## D019 YAl3 (P63/mmc), Zn substituting for Al, 1 in 18
r2SCAN results
near-Fermi-level density of states (DOS, window half-width ≈ 0.4 eV): 0.340 states/eV per atom